Calculated properties

According to PET-OMat-S (machine-learned potential), intermetallic MgYPd4 in F-43m, No. 216 has a polycrystalline shear modulus in the Voigt-Reuss-Hill approximation of 50.26 GPa, an E_Hill of 132.2 GPa, a C11 of 170.0 GPa, a C12 of 93.57 GPa, a C44 of 60.36 GPa and an isotropic Poisson ratio (VRH) of 0.315.

According to PET-OMat-S+D3(BJ) (machine-learned potential), SrCa2O3 in P-3m1 has a polycrystalline shear modulus in the Voigt-Reuss-Hill approximation of 69.87 GPa, an E_Hill of 170.5 GPa, a C11 of 189.4 GPa, a C12 of 56.21 GPa, a C13 of 57.07 GPa and a C33 of 194.2 GPa.

At the PET-OMAD-S (machine-learned potential) level, ordered Hf0.5Ti0.5N in Pmma, No. 51 shows a polycrystalline shear modulus in the Voigt-Reuss-Hill approximation of 150.3 GPa, an E_Hill of 375.6 GPa, an isotropic Poisson ratio (VRH) of 0.249, a speed of sound (longitudinal, polycrystalline) of 6.661 km s⁻¹, a polycrystalline shear wave velocity of 3.850 km s⁻¹ and a Debye temperature from elastic constants of 582.7 K.

At the HSE level, intermetallic VAu in P2/m, No. 10 shows a polycrystalline shear modulus in the Voigt-Reuss-Hill approximation of 69.41 GPa, an E_Hill of 185.8 GPa, an isotropic Poisson ratio (VRH) of 0.339, a speed of sound (longitudinal, polycrystalline) of 4.557 km s⁻¹, a polycrystalline shear wave velocity of 2.252 km s⁻¹ and a Debye temperature from elastic constants of 304.9 K.

According to PET-OMat-S (machine-learned potential), intermetallic Zr2TiRh3 in P4/mmm, No. 123 has a polycrystalline shear modulus in the Voigt-Reuss-Hill approximation of 31.38 GPa, an E_Hill of 88.59 GPa, a C11 of 189.9 GPa, a C12 of 150.7 GPa, a C13 of 150.6 GPa and a C33 of 219.8 GPa.

According to GGA-PBEsol, ordered Hg0.5Zn0.5S0.25Te0.5Se0.25 in Pm, No. 6 has a polycrystalline shear modulus in the Voigt-Reuss-Hill approximation of 18.39 GPa, an E_Hill of 49.29 GPa, an isotropic Poisson ratio (VRH) of 0.340, a speed of sound (longitudinal, polycrystalline) of 3.337 km s⁻¹, a polycrystalline shear wave velocity of 1.641 km s⁻¹ and a Debye temperature from elastic constants of 182.2 K.

According to GGA-PBEsol, ScInAl2N4 in Cm has a polycrystalline shear modulus in the Voigt-Reuss-Hill approximation of 136.7 GPa, an E_Hill of 337.8 GPa, an isotropic Poisson ratio (VRH) of 0.235, a speed of sound (longitudinal, polycrystalline) of 8.473 km s⁻¹, a polycrystalline shear wave velocity of 4.985 km s⁻¹ and a Debye temperature from elastic constants of 759.0 K.

At the PET-OMAD-S (machine-learned potential) level, intermetallic SrZn2Ga in R-3m, No. 166 shows a polycrystalline shear modulus in the Voigt-Reuss-Hill approximation of 23.03 GPa, an E_Hill of 58.40 GPa, an isotropic Poisson ratio (VRH) of 0.268, a speed of sound (longitudinal, polycrystalline) of 3.654 km s⁻¹, a polycrystalline shear wave velocity of 2.057 km s⁻¹ and a Debye temperature from elastic constants of 243.2 K.